Relaxed structures from a DFT study of an adlayer of atomic C on Al/Cu-terminated η2-CuAl(001) (axes b < c < a)

They can include metastable forms and reference structures, such as a clean host or a free molecule. Learned potentials proposed many of the starting structures, and made any amorphous part.

A slab (Al60C10Cu55), relaxed in rev-vdW-DF2 with the first 80 atoms held:
125
Lattice="11.861 0 0 -5.7262 10.3872 0 0 0 25" pbc="T T F"
Al 3.222 1.439 6
Cu 5.719 1.651 6.026
Al -0.295 3.516 6
Cu 2.202 3.728 6.026
Al 8.048 5.594 6
Cu -1.315 5.806 6.026
Al 4.531 7.671 6
Cu 7.028 7.883 6.026
Al 1.013 9.749 6
Cu 3.511 9.961 6.026
Al 8.217 1.863 6.053
Al 4.699 3.94 6.053
Al 1.182 6.018 6.053
Al -2.335 8.095 6.053
Al 6.008 10.173 6.053
Cu 1.074 1.818 7.314
Cu 9.417 3.895 7.314
Cu 5.9 5.973 7.314
Cu 2.382 8.05 7.314
Cu -1.135 10.128 7.314
Cu 10.333 1.429 7.399
Cu 6.815 3.507 7.399
Cu 3.298 5.584 7.399
Cu -0.219 7.662 7.399
Cu -3.737 9.739 7.399
Al 5.745 1.694 8.638
Al 2.228 3.772 8.638
Al -1.29 5.849 8.638
Al 7.054 7.926 8.638
Al 3.536 10.004 8.638
Al 2.954 0.985 8.86
Al -0.563 3.063 8.86
Al 7.78 5.14 8.86
Al 4.263 7.217 8.86
Al 0.745 9.295 8.86
Al 0.163 0.276 9.083
Al 8.507 2.353 9.083
Al 4.989 4.431 9.083
Al 1.472 6.508 9.083
Al -2.046 8.586 9.083
Cu 7.436 0.541 10.321
Cu 3.919 2.618 10.321
Cu 0.401 4.696 10.321
Cu -3.116 6.773 10.321
Cu 5.227 8.851 10.321
Cu 4.834 0.152 10.406
Cu 1.317 2.229 10.406
Cu -2.201 4.307 10.406
Cu 6.143 6.384 10.406
Cu 2.625 8.462 10.406
Al 9.552 0.107 11.668
Cu 0.189 0.319 11.694
Al 2.686 0.531 11.72
Al 6.035 2.185 11.668
Cu 8.532 2.397 11.694
Al -0.832 2.608 11.72
Al 2.517 4.262 11.668
Cu 5.015 4.474 11.694
Al 7.512 4.686 11.72
Al -1 6.34 11.668
Cu 1.497 6.551 11.694
Al 3.995 6.763 11.72
Al -4.518 8.417 11.668
Cu -2.02 8.629 11.694
Al 0.477 8.841 11.72
Cu 7.404 0.486 12.982
Cu 3.886 2.564 12.982
Cu 0.369 4.641 12.982
Cu -3.148 6.718 12.982
Cu 5.195 8.796 12.982
Cu 4.802 0.097 13.067
Cu 1.284 2.175 13.067
Cu -2.233 4.252 13.067
Cu 6.111 6.33 13.067
Cu 2.593 8.407 13.067
Al 0.214 0.362 14.305
Al 8.557 2.44 14.305
Al 5.04 4.517 14.305
Al 1.523 6.595 14.305
Al -1.995 8.672 14.305
Al 3.594 10.098 14.445
Al 2.237 3.783 14.541
Al -1.326 5.878 14.593
Al -0.537 3.112 14.705
Al 4.197 7.294 14.674
Al 0.812 9.284 14.666
Al 5.665 1.592 14.785
Al 6.931 7.822 14.844
Al 3.105 1.005 14.853
Al 7.768 5.355 14.924
Cu 6.86 3.38 15.83
Cu 7.735 0.753 15.937
Cu 0.58 5.015 15.934
Cu 3.323 5.441 15.873
Cu -0.17 7.543 15.935
Cu -3.963 9.746 15.859
Cu 10.276 1.411 15.969
Cu 5.201 9.253 16.008
Cu 3.904 3.047 16.238
Cu -2.664 7.167 16.396
C 4.497 1.109 16.506
C 7.124 6.654 16.611
Al 5.718 5.257 17.415
Al -1.933 9.78 17.429
Cu 8.403 5.038 17.517
Cu 0.826 9.216 17.54
Cu 2.391 1.626 17.624
Al 6.007 1.779 17.663
Cu -0.424 3.373 17.673
Al 1.827 6.631 17.657
C -0.905 8.106 17.733
Al 6.916 8.338 17.742
C 6.861 3.638 17.867
C 3.701 5.606 17.891
C -3.839 10.055 17.897
C 7.503 0.538 17.979
C 10.384 1.759 18.016
Al 8.519 2.454 17.986
C 0.597 5.088 17.985
Al 0.059 0.481 18.069
Al 2.339 4.072 18.058
Al -1.097 6.119 18.056
Cu 4.107 7.493 18.084
C 5.135 9.105 18.097
Al 3.635 10.347 18.052

A slab (Al60C11Cu55), relaxed in rev-vdW-DF2 with the first 80 atoms held:
126
Lattice="11.861 0 0 -5.7262 10.3872 0 0 0 25" pbc="T T F"
Al 3.222 1.439 6
Cu 5.719 1.651 6.026
Al -0.295 3.516 6
Cu 2.202 3.728 6.026
Al 8.048 5.594 6
Cu -1.315 5.806 6.026
Al 4.531 7.671 6
Cu 7.028 7.883 6.026
Al 1.013 9.749 6
Cu 3.511 9.961 6.026
Al 8.217 1.863 6.053
Al 4.699 3.94 6.053
Al 1.182 6.018 6.053
Al -2.335 8.095 6.053
Al 6.008 10.173 6.053
Cu 1.074 1.818 7.314
Cu 9.417 3.895 7.314
Cu 5.9 5.973 7.314
Cu 2.382 8.05 7.314
Cu -1.135 10.128 7.314
Cu 10.333 1.429 7.399
Cu 6.815 3.507 7.399
Cu 3.298 5.584 7.399
Cu -0.219 7.662 7.399
Cu -3.737 9.739 7.399
Al 5.745 1.694 8.638
Al 2.228 3.772 8.638
Al -1.29 5.849 8.638
Al 7.054 7.926 8.638
Al 3.536 10.004 8.638
Al 2.954 0.985 8.86
Al -0.563 3.063 8.86
Al 7.78 5.14 8.86
Al 4.263 7.217 8.86
Al 0.745 9.295 8.86
Al 0.163 0.276 9.083
Al 8.507 2.353 9.083
Al 4.989 4.431 9.083
Al 1.472 6.508 9.083
Al -2.046 8.586 9.083
Cu 7.436 0.541 10.321
Cu 3.919 2.618 10.321
Cu 0.401 4.696 10.321
Cu -3.116 6.773 10.321
Cu 5.227 8.851 10.321
Cu 4.834 0.152 10.406
Cu 1.317 2.229 10.406
Cu -2.201 4.307 10.406
Cu 6.143 6.384 10.406
Cu 2.625 8.462 10.406
Al 9.552 0.107 11.668
Cu 0.189 0.319 11.694
Al 2.686 0.531 11.72
Al 6.035 2.185 11.668
Cu 8.532 2.397 11.694
Al -0.832 2.608 11.72
Al 2.517 4.262 11.668
Cu 5.015 4.474 11.694
Al 7.512 4.686 11.72
Al -1 6.34 11.668
Cu 1.497 6.551 11.694
Al 3.995 6.763 11.72
Al -4.518 8.417 11.668
Cu -2.02 8.629 11.694
Al 0.477 8.841 11.72
Cu 7.404 0.486 12.982
Cu 3.886 2.564 12.982
Cu 0.369 4.641 12.982
Cu -3.148 6.718 12.982
Cu 5.195 8.796 12.982
Cu 4.802 0.097 13.067
Cu 1.284 2.175 13.067
Cu -2.233 4.252 13.067
Cu 6.111 6.33 13.067
Cu 2.593 8.407 13.067
Al 0.214 0.362 14.305
Al 8.557 2.44 14.305
Al 5.04 4.517 14.305
Al 1.523 6.595 14.305
Al -1.995 8.672 14.305
Al 7.725 5.037 14.42
Al 3.625 10.105 14.392
Al 2.199 3.761 14.633
Al 0.848 9.303 14.646
Al -1.456 5.882 14.75
Al 4.216 7.316 14.677
Al 5.731 1.586 14.809
Al 3.164 1.051 14.932
Al -0.679 3.298 14.968
Al 6.988 7.624 15.105
Cu 6.824 3.438 15.848
Cu -0.182 7.599 15.835
Cu 10.295 1.328 15.937
Cu 3.346 5.501 15.923
Cu -3.972 9.801 15.89
Cu 7.822 0.654 15.974
Cu 5.264 9.273 15.978
Cu 0.723 5.081 16.146
Cu 4.065 3.135 16.29
C -1.481 4.69 16.476
C 4.637 1.195 16.571
Cu -2.684 7.671 16.565
Cu 8.52 5.381 16.756
C 7.199 6.816 17.014
Al 9.175 3.166 17.482
Cu 4.414 7.466 17.541
Al -1.847 9.912 17.49
Cu 2.485 1.744 17.629
C -0.99 8.093 17.623
Cu 0.784 9.034 17.593
Al 6.333 1.739 17.716
Al 6.043 5.229 17.66
C 7.186 3.586 17.841
C 7.54 0.199 17.923
Al 0.146 0.603 17.917
C 4.018 5.545 17.897
Al -0.791 6.116 17.87
C 10.534 1.886 18.024
Al 2.166 6.714 18.001
Al 6.981 8.52 17.985
C 5.148 9.225 18.039
C -3.752 10.198 17.959
Cu 0.05 3.358 18.121
Al 9.445 0.175 18.206
Al 2.588 4.131 18.152
C 0.913 5.215 18.285

A slab (Al60C11Cu55), relaxed in rev-vdW-DF2 with the first 80 atoms held:
126
Lattice="11.861 0 0 -5.7262 10.3872 0 0 0 25" pbc="T T F"
Al 3.222 1.439 6
Cu 5.719 1.651 6.026
Al -0.295 3.516 6
Cu 2.202 3.728 6.026
Al 8.048 5.594 6
Cu -1.315 5.806 6.026
Al 4.531 7.671 6
Cu 7.028 7.883 6.026
Al 1.013 9.749 6
Cu 3.511 9.961 6.026
Al 8.217 1.863 6.053
Al 4.699 3.94 6.053
Al 1.182 6.018 6.053
Al -2.335 8.095 6.053
Al 6.008 10.173 6.053
Cu 1.074 1.818 7.314
Cu 9.417 3.895 7.314
Cu 5.9 5.973 7.314
Cu 2.382 8.05 7.314
Cu -1.135 10.128 7.314
Cu 10.333 1.429 7.399
Cu 6.815 3.507 7.399
Cu 3.298 5.584 7.399
Cu -0.219 7.662 7.399
Cu -3.737 9.739 7.399
Al 5.745 1.694 8.638
Al 2.228 3.772 8.638
Al -1.29 5.849 8.638
Al 7.054 7.926 8.638
Al 3.536 10.004 8.638
Al 2.954 0.985 8.86
Al -0.563 3.063 8.86
Al 7.78 5.14 8.86
Al 4.263 7.217 8.86
Al 0.745 9.295 8.86
Al 0.163 0.276 9.083
Al 8.507 2.353 9.083
Al 4.989 4.431 9.083
Al 1.472 6.508 9.083
Al -2.046 8.586 9.083
Cu 7.436 0.541 10.321
Cu 3.919 2.618 10.321
Cu 0.401 4.696 10.321
Cu -3.116 6.773 10.321
Cu 5.227 8.851 10.321
Cu 4.834 0.152 10.406
Cu 1.317 2.229 10.406
Cu -2.201 4.307 10.406
Cu 6.143 6.384 10.406
Cu 2.625 8.462 10.406
Al 9.552 0.107 11.668
Cu 0.189 0.319 11.694
Al 2.686 0.531 11.72
Al 6.035 2.185 11.668
Cu 8.532 2.397 11.694
Al -0.832 2.608 11.72
Al 2.517 4.262 11.668
Cu 5.015 4.474 11.694
Al 7.512 4.686 11.72
Al -1 6.34 11.668
Cu 1.497 6.551 11.694
Al 3.995 6.763 11.72
Al -4.518 8.417 11.668
Cu -2.02 8.629 11.694
Al 0.477 8.841 11.72
Cu 7.404 0.486 12.982
Cu 3.886 2.564 12.982
Cu 0.369 4.641 12.982
Cu -3.148 6.718 12.982
Cu 5.195 8.796 12.982
Cu 4.802 0.097 13.067
Cu 1.284 2.175 13.067
Cu -2.233 4.252 13.067
Cu 6.111 6.33 13.067
Cu 2.593 8.407 13.067
Al 0.214 0.362 14.305
Al 8.557 2.44 14.305
Al 5.04 4.517 14.305
Al 1.523 6.595 14.305
Al -1.995 8.672 14.305
Al 5.842 1.801 14.392
Al -1.306 5.829 14.546
Al 7.827 5.025 14.58
Al 3.516 10.083 14.556
Al 2.996 0.903 14.741
Al 4.158 7.273 14.652
Al -0.551 2.954 14.791
Al 1.979 3.794 14.774
Al 0.614 9.468 15.031
Al 6.67 7.145 15.6
Cu 4.091 2.872 15.709
Cu -3.988 9.416 15.702
Cu -0.162 7.34 15.854
Cu 5.398 9.267 15.862
Cu 6.605 3.414 15.977
Cu 3.362 5.408 16.006
Cu 7.603 1.026 16.092
Cu -2.714 7.311 16.087
Cu 9.991 1.353 16.229
C 0.764 3.169 16.445
Cu 0.734 5.223 16.626
Al 1.24 1.275 17.012
C 0.471 10.256 16.998
Cu 7.927 5.403 17.069
C 3.267 1.647 17.189
Cu 4.644 7.337 17.23
Cu -0.989 3.514 17.253
Al 5.283 1.547 17.542
Al 2.539 3.51 17.574
C 6.447 6.58 17.615
C -5.279 9.985 17.666
Cu -2.397 10.108 17.685
C 0.41 6.835 17.829
Al 8.303 2.988 17.867
C -2.426 4.577 17.944
Al -0.344 8.68 17.871
Cu 2.12 9.706 17.875
C 6.337 3.119 18.053
Al 5.432 4.889 18.099
C 3.452 5.145 18.108
Al -1.488 6.282 18.106
Al -4.35 8.226 18.058
C -2.341 8.164 18.054
Al 4.642 9.898 18.089
Al 2.34 6.775 18.273
C 3.442 8.409 18.324

A slab (Al60C11Cu55), relaxed in rev-vdW-DF2 with the first 80 atoms held:
126
Lattice="11.861 0 0 -5.7262 10.3872 0 0 0 25" pbc="T T F"
Al 3.222 1.439 6
Cu 5.719 1.651 6.026
Al -0.295 3.516 6
Cu 2.202 3.728 6.026
Al 8.048 5.594 6
Cu -1.315 5.806 6.026
Al 4.531 7.671 6
Cu 7.028 7.883 6.026
Al 1.013 9.749 6
Cu 3.511 9.961 6.026
Al 8.217 1.863 6.053
Al 4.699 3.94 6.053
Al 1.182 6.018 6.053
Al -2.335 8.095 6.053
Al 6.008 10.173 6.053
Cu 1.074 1.818 7.314
Cu 9.417 3.895 7.314
Cu 5.9 5.973 7.314
Cu 2.382 8.05 7.314
Cu -1.135 10.128 7.314
Cu 10.333 1.429 7.399
Cu 6.815 3.507 7.399
Cu 3.298 5.584 7.399
Cu -0.219 7.662 7.399
Cu -3.737 9.739 7.399
Al 5.745 1.694 8.638
Al 2.228 3.772 8.638
Al -1.29 5.849 8.638
Al 7.054 7.926 8.638
Al 3.536 10.004 8.638
Al 2.954 0.985 8.86
Al -0.563 3.063 8.86
Al 7.78 5.14 8.86
Al 4.263 7.217 8.86
Al 0.745 9.295 8.86
Al 0.163 0.276 9.083
Al 8.507 2.353 9.083
Al 4.989 4.431 9.083
Al 1.472 6.508 9.083
Al -2.046 8.586 9.083
Cu 7.436 0.541 10.321
Cu 3.919 2.618 10.321
Cu 0.401 4.696 10.321
Cu -3.116 6.773 10.321
Cu 5.227 8.851 10.321
Cu 4.834 0.152 10.406
Cu 1.317 2.229 10.406
Cu -2.201 4.307 10.406
Cu 6.143 6.384 10.406
Cu 2.625 8.462 10.406
Al 9.552 0.107 11.668
Cu 0.189 0.319 11.694
Al 2.686 0.531 11.72
Al 6.035 2.185 11.668
Cu 8.532 2.397 11.694
Al -0.832 2.608 11.72
Al 2.517 4.262 11.668
Cu 5.015 4.474 11.694
Al 7.512 4.686 11.72
Al -1 6.34 11.668
Cu 1.497 6.551 11.694
Al 3.995 6.763 11.72
Al -4.518 8.417 11.668
Cu -2.02 8.629 11.694
Al 0.477 8.841 11.72
Cu 7.404 0.486 12.982
Cu 3.886 2.564 12.982
Cu 0.369 4.641 12.982
Cu -3.148 6.718 12.982
Cu 5.195 8.796 12.982
Cu 4.802 0.097 13.067
Cu 1.284 2.175 13.067
Cu -2.233 4.252 13.067
Cu 6.111 6.33 13.067
Cu 2.593 8.407 13.067
Al 0.214 0.362 14.305
Al 8.557 2.44 14.305
Al 5.04 4.517 14.305
Al 1.523 6.595 14.305
Al -1.995 8.672 14.305
Al 5.758 1.737 14.544
Al 7.085 7.958 14.544
Al 2.218 3.813 14.563
Al -1.249 5.861 14.563
Al 3.56 10.043 14.555
Al 2.961 1.013 14.71
Al -0.548 3.088 14.742
Al 7.802 5.159 14.709
Al 4.27 7.239 14.699
Al 0.761 9.312 14.699
Cu 7.589 0.801 15.961
Cu 10.275 1.331 16.027
Cu 4.061 2.889 15.987
Cu 6.764 3.411 15.972
Cu 3.236 5.496 15.962
Cu -2.948 7.029 15.987
Cu -0.267 7.565 15.962
Cu 5.381 9.11 15.961
Cu -3.796 9.648 15.972
Cu 0.551 4.949 16.076
Cu 3.043 1.056 17.584
Cu 7.8 5.253 17.584
Cu 4.157 7.401 17.55
Cu 0.958 9.291 17.551
Cu -0.51 3.152 17.781
Al 0.122 0.243 18.023
C 7.367 0.659 17.974
Al 5.806 1.903 18.01
Al 8.497 2.301 18.022
C 3.932 2.691 18.045
C 6.907 3.618 18.024
Al 2.346 4.013 18.043
Al 5.036 4.41 18.021
C 3.477 5.649 17.971
Al -1.136 6.069 18.043
C -3.058 6.82 18.045
C -0.248 7.849 17.971
Al 7.207 8.08 18.01
Al -2.086 8.616 18.021
C 5.365 8.846 17.974
C -3.683 9.872 18.025
C 10.359 1.473 18.084
C 0.484 4.836 18.13
Al 1.571 6.676 18.269
Al 3.549 10.025 18.262
C 2.562 8.352 18.549

A slab (Al60C11Cu55), relaxed in rev-vdW-DF2 with the first 80 atoms held:
126
Lattice="11.861 0 0 -5.7262 10.3872 0 0 0 25" pbc="T T F"
Al 3.222 1.439 6
Cu 5.719 1.651 6.026
Al -0.295 3.516 6
Cu 2.202 3.728 6.026
Al 8.048 5.594 6
Cu -1.315 5.806 6.026
Al 4.531 7.671 6
Cu 7.028 7.883 6.026
Al 1.013 9.749 6
Cu 3.511 9.961 6.026
Al 8.217 1.863 6.053
Al 4.699 3.94 6.053
Al 1.182 6.018 6.053
Al -2.335 8.095 6.053
Al 6.008 10.173 6.053
Cu 1.074 1.818 7.314
Cu 9.417 3.895 7.314
Cu 5.9 5.973 7.314
Cu 2.382 8.05 7.314
Cu -1.135 10.128 7.314
Cu 10.333 1.429 7.399
Cu 6.815 3.507 7.399
Cu 3.298 5.584 7.399
Cu -0.219 7.662 7.399
Cu -3.737 9.739 7.399
Al 5.745 1.694 8.638
Al 2.228 3.772 8.638
Al -1.29 5.849 8.638
Al 7.054 7.926 8.638
Al 3.536 10.004 8.638
Al 2.954 0.985 8.86
Al -0.563 3.063 8.86
Al 7.78 5.14 8.86
Al 4.263 7.217 8.86
Al 0.745 9.295 8.86
Al 0.163 0.276 9.083
Al 8.507 2.353 9.083
Al 4.989 4.431 9.083
Al 1.472 6.508 9.083
Al -2.046 8.586 9.083
Cu 7.436 0.541 10.321
Cu 3.919 2.618 10.321
Cu 0.401 4.696 10.321
Cu -3.116 6.773 10.321
Cu 5.227 8.851 10.321
Cu 4.834 0.152 10.406
Cu 1.317 2.229 10.406
Cu -2.201 4.307 10.406
Cu 6.143 6.384 10.406
Cu 2.625 8.462 10.406
Al 9.552 0.107 11.668
Cu 0.189 0.319 11.694
Al 2.686 0.531 11.72
Al 6.035 2.185 11.668
Cu 8.532 2.397 11.694
Al -0.832 2.608 11.72
Al 2.517 4.262 11.668
Cu 5.015 4.474 11.694
Al 7.512 4.686 11.72
Al -1 6.34 11.668
Cu 1.497 6.551 11.694
Al 3.995 6.763 11.72
Al -4.518 8.417 11.668
Cu -2.02 8.629 11.694
Al 0.477 8.841 11.72
Cu 7.404 0.486 12.982
Cu 3.886 2.564 12.982
Cu 0.369 4.641 12.982
Cu -3.148 6.718 12.982
Cu 5.195 8.796 12.982
Cu 4.802 0.097 13.067
Cu 1.284 2.175 13.067
Cu -2.233 4.252 13.067
Cu 6.111 6.33 13.067
Cu 2.593 8.407 13.067
Al 0.214 0.362 14.305
Al 8.557 2.44 14.305
Al 5.04 4.517 14.305
Al 1.523 6.595 14.305
Al -1.995 8.672 14.305
Al 5.882 1.871 14.402
Al 7.119 8.017 14.446
Al -1.35 5.845 14.646
Al 4.318 7.201 14.643
Al 7.776 5.202 14.674
Al 3.438 9.89 14.793
Al -0.441 3.125 14.867
Al 2.137 3.464 14.92
Al 0.861 9.286 14.87
Al 3.507 0.869 15.109
Cu 3.297 5.437 15.815
Cu 10.111 1.426 15.888
Cu -0.576 7.665 15.947
Cu 5.496 9.026 15.936
Cu -3.865 9.731 15.944
Cu 6.86 3.487 16.015
Cu -3.147 7.102 16.035
Cu 7.443 1.048 16.182
C 5.249 1.28 16.219
Cu 4.215 3.089 16.158
Cu 0.571 5.449 16.279
C 0.847 3.197 16.541
C 2.243 9.505 16.488
Cu -0.235 10.059 17.349
Al 0.442 1.386 17.465
Cu -0.875 3.9 17.544
C 2.262 6.081 17.451
Cu 4.051 7.013 17.521
Al 1.431 7.886 17.452
Al 2.233 4.119 17.749
Al 3.849 10.063 17.674
C 10.324 1.568 17.939
Al 8.816 2.861 17.933
C 5.086 8.555 17.865
Al 5.228 4.728 18.015
Cu 7.683 5.419 18
Al -1.534 6.379 18.04
C -0.465 8.177 17.986
Al -2.344 8.952 17.999
C -3.877 10.335 17.954
Al 5.551 2.145 18.066
C 6.981 3.557 18.104
C -3.405 7.216 18.07
Al 6.977 8.56 18.146
C 3.892 3.23 18.279
Cu 3.039 1.43 18.389

A slab (Al60C13Cu55), relaxed in rev-vdW-DF2 with the first 80 atoms held:
128
Lattice="11.861 0 0 -5.7262 10.3872 0 0 0 25" pbc="T T F"
Al 3.222 1.439 6
Cu 5.719 1.651 6.026
Al -0.295 3.516 6
Cu 2.202 3.728 6.026
Al 8.048 5.594 6
Cu -1.315 5.806 6.026
Al 4.531 7.671 6
Cu 7.028 7.883 6.026
Al 1.013 9.749 6
Cu 3.511 9.961 6.026
Al 8.217 1.863 6.053
Al 4.699 3.94 6.053
Al 1.182 6.018 6.053
Al -2.335 8.095 6.053
Al 6.008 10.173 6.053
Cu 1.074 1.818 7.314
Cu 9.417 3.895 7.314
Cu 5.9 5.973 7.314
Cu 2.382 8.05 7.314
Cu -1.135 10.128 7.314
Cu 10.333 1.429 7.399
Cu 6.815 3.507 7.399
Cu 3.298 5.584 7.399
Cu -0.219 7.662 7.399
Cu -3.737 9.739 7.399
Al 5.745 1.694 8.638
Al 2.228 3.772 8.638
Al -1.29 5.849 8.638
Al 7.054 7.926 8.638
Al 3.536 10.004 8.638
Al 2.954 0.985 8.86
Al -0.563 3.063 8.86
Al 7.78 5.14 8.86
Al 4.263 7.217 8.86
Al 0.745 9.295 8.86
Al 0.163 0.276 9.083
Al 8.507 2.353 9.083
Al 4.989 4.431 9.083
Al 1.472 6.508 9.083
Al -2.046 8.586 9.083
Cu 7.436 0.541 10.321
Cu 3.919 2.618 10.321
Cu 0.401 4.696 10.321
Cu -3.116 6.773 10.321
Cu 5.227 8.851 10.321
Cu 4.834 0.152 10.406
Cu 1.317 2.229 10.406
Cu -2.201 4.307 10.406
Cu 6.143 6.384 10.406
Cu 2.625 8.462 10.406
Al 9.552 0.107 11.668
Cu 0.189 0.319 11.694
Al 2.686 0.531 11.72
Al 6.035 2.185 11.668
Cu 8.532 2.397 11.694
Al -0.832 2.608 11.72
Al 2.517 4.262 11.668
Cu 5.015 4.474 11.694
Al 7.512 4.686 11.72
Al -1 6.34 11.668
Cu 1.497 6.551 11.694
Al 3.995 6.763 11.72
Al -4.518 8.417 11.668
Cu -2.02 8.629 11.694
Al 0.477 8.841 11.72
Cu 7.404 0.486 12.982
Cu 3.886 2.564 12.982
Cu 0.369 4.641 12.982
Cu -3.148 6.718 12.982
Cu 5.195 8.796 12.982
Cu 4.802 0.097 13.067
Cu 1.284 2.175 13.067
Cu -2.233 4.252 13.067
Cu 6.111 6.33 13.067
Cu 2.593 8.407 13.067
Al 0.214 0.362 14.305
Al 8.557 2.44 14.305
Al 5.04 4.517 14.305
Al 1.523 6.595 14.305
Al -1.995 8.672 14.305
Al 3.585 10.052 14.508
Al -1.227 5.898 14.576
Al 7.783 5.18 14.702
Al 4.294 7.294 14.656
Al 5.586 1.59 14.8
Al -0.657 3.19 14.806
Al 2.155 3.786 14.765
Al 7.158 7.757 14.756
Al 0.702 9.419 14.807
Al 2.786 1.264 14.901
Cu 6.903 3.288 15.824
Cu -3.705 9.614 15.848
Cu 3.229 5.624 15.872
Cu 5.439 9.14 15.932
Cu 10.422 1.203 15.989
Cu 7.943 0.92 16.108
Cu -0.279 7.619 16.051
C -1.342 4.533 16.219
Cu 0.627 5.17 16.308
C 7.31 6.404 16.261
Cu 4.376 3.233 16.383
C 6.036 0.426 16.495
C 2.3 2.542 16.489
Cu -2.598 5.998 16.628
Cu 4.049 0.598 17.091
Cu 1.421 9.332 17.323
Al 1.091 1.123 17.434
Al 9.473 3.095 17.353
Al 6.197 5.08 17.353
C 4.212 5.082 17.533
Cu 4.25 7.15 17.603
Al 6.205 1.996 17.797
Al 2.48 4.127 17.81
Al 7.437 7.874 17.756
C 5.574 8.585 17.819
C -3.36 9.915 17.774
C 7.504 3.49 17.936
C 10.929 1.618 17.966
C -0.035 8.049 18.038
Al -1.901 8.634 18.223
C 3.008 8.563 18.326
Al 4.416 10.095 18.257
Al -0.814 6.178 18.373
Al 1.674 7.065 18.426
Cu -0.087 3.394 18.461
C 0.917 5.144 18.454
C -2.754 6.816 18.553
Cu 8.251 5.102 18.794

A slab (Al60C13Cu55), relaxed in rev-vdW-DF2 with the first 80 atoms held:
128
Lattice="11.861 0 0 -5.7262 10.3872 0 0 0 25" pbc="T T F"
Al 3.222 1.439 6
Cu 5.719 1.651 6.026
Al -0.295 3.516 6
Cu 2.202 3.728 6.026
Al 8.048 5.594 6
Cu -1.315 5.806 6.026
Al 4.531 7.671 6
Cu 7.028 7.883 6.026
Al 1.013 9.749 6
Cu 3.511 9.961 6.026
Al 8.217 1.863 6.053
Al 4.699 3.94 6.053
Al 1.182 6.018 6.053
Al -2.335 8.095 6.053
Al 6.008 10.173 6.053
Cu 1.074 1.818 7.314
Cu 9.417 3.895 7.314
Cu 5.9 5.973 7.314
Cu 2.382 8.05 7.314
Cu -1.135 10.128 7.314
Cu 10.333 1.429 7.399
Cu 6.815 3.507 7.399
Cu 3.298 5.584 7.399
Cu -0.219 7.662 7.399
Cu -3.737 9.739 7.399
Al 5.745 1.694 8.638
Al 2.228 3.772 8.638
Al -1.29 5.849 8.638
Al 7.054 7.926 8.638
Al 3.536 10.004 8.638
Al 2.954 0.985 8.86
Al -0.563 3.063 8.86
Al 7.78 5.14 8.86
Al 4.263 7.217 8.86
Al 0.745 9.295 8.86
Al 0.163 0.276 9.083
Al 8.507 2.353 9.083
Al 4.989 4.431 9.083
Al 1.472 6.508 9.083
Al -2.046 8.586 9.083
Cu 7.436 0.541 10.321
Cu 3.919 2.618 10.321
Cu 0.401 4.696 10.321
Cu -3.116 6.773 10.321
Cu 5.227 8.851 10.321
Cu 4.834 0.152 10.406
Cu 1.317 2.229 10.406
Cu -2.201 4.307 10.406
Cu 6.143 6.384 10.406
Cu 2.625 8.462 10.406
Al 9.552 0.107 11.668
Cu 0.189 0.319 11.694
Al 2.686 0.531 11.72
Al 6.035 2.185 11.668
Cu 8.532 2.397 11.694
Al -0.832 2.608 11.72
Al 2.517 4.262 11.668
Cu 5.015 4.474 11.694
Al 7.512 4.686 11.72
Al -1 6.34 11.668
Cu 1.497 6.551 11.694
Al 3.995 6.763 11.72
Al -4.518 8.417 11.668
Cu -2.02 8.629 11.694
Al 0.477 8.841 11.72
Cu 7.404 0.486 12.982
Cu 3.886 2.564 12.982
Cu 0.369 4.641 12.982
Cu -3.148 6.718 12.982
Cu 5.195 8.796 12.982
Cu 4.802 0.097 13.067
Cu 1.284 2.175 13.067
Cu -2.233 4.252 13.067
Cu 6.111 6.33 13.067
Cu 2.593 8.407 13.067
Al 0.214 0.362 14.305
Al 8.557 2.44 14.305
Al 5.04 4.517 14.305
Al 1.523 6.595 14.305
Al -1.995 8.672 14.305
Al -1.132 6.038 14.491
Al 3.589 10.059 14.531
Al 4.247 7.31 14.7
Al 5.575 1.624 14.824
Al 2.077 3.747 14.773
Al 0.729 9.483 14.791
Al 2.738 1.187 14.908
Al -0.746 3.291 14.854
Al 7.094 7.553 14.865
Al 8.414 5.056 15.028
C 6.496 5.618 15.332
Cu 6.851 3.421 15.736
Cu 3.105 5.63 15.889
Cu 5.49 9.115 15.924
Cu -3.741 9.503 15.922
Cu 10.388 1.266 15.975
Cu -0.147 7.673 16.017
Cu 7.905 0.94 16.126
C -1.681 4.876 16.232
Cu 0.484 5.136 16.211
Cu -2.685 7.19 16.262
C 2.231 2.503 16.449
Cu 4.238 3.216 16.371
C 5.973 0.436 16.512
Cu 3.971 0.722 17.16
Al 5.913 5.125 17.243
Al 9.355 3.185 17.332
Cu 1.339 9.323 17.329
Al 1.007 1.187 17.429
C 3.98 5.013 17.57
Al 6.134 2.101 17.713
Cu 4.123 7.075 17.703
C 7.386 3.618 17.839
Al 2.268 4.072 17.798
C 5.476 8.497 17.802
C -3.418 10.095 17.905
C 10.792 1.609 17.965
Al -1.118 6.061 18.01
C -0.145 8.02 18.01
Al -4.47 8.331 18.144
Al 4.268 10.037 18.145
Al -1.921 8.771 18.235
C 2.835 8.487 18.31
C 0.677 5.095 18.372
C -2.945 7.025 18.357
Al 1.475 6.974 18.442
Cu -0.215 3.313 18.526
Cu 8.046 5.342 18.453
